Calculated properties

Task: estimate the HISS result for a nanosheet of ClSbSe [C2/m, #12] (2-layer).
Answer: computed E_gap 1.91 eV